Compound; Symmetry; System; Functional; Remark; Result
BiGaTeO6; P312; Ga on Te's site; r²SCAN with HSE06 band edges; -; "(2-/3-) level relative to the valence band maximum 0.70 eV; (2-/3-) level's depth below the conduction band minimum 2.88 eV"
Sr4PdTl3; P4/mmm; neutral Tl vacancy, site 2h at 0.5 0.5 0.24, Tl-rich; DFT (r2SCAN); -; "E_f (unrelaxed) 0.97 eV; change in total magnetic moment 1.7 Bohr magnetons"
PPt5Zn; P4/mmm; (001) surface, outermost layer a half-occupied layer of P, subsurface 2 Pt; DFT (r2SCAN); -; scalar surface stress ½ Tr f (positive if tensile) 0.9 N/m
Fe2Mn0.25V0.75Al; Fm-3m; configurationally random alloy; DFT (r2SCAN); HSE06's gap comes out narrower than the semilocal one, so one of them is wrong; formation enthalpy -0.20 eV per atom